First-principles data

According to PET-MAD-S 1.6 (machine-learned potential), Nb5TiC3B3 (space group P3m1) (at 7.5 GPa) has a volume of 11.3 Å³/atom.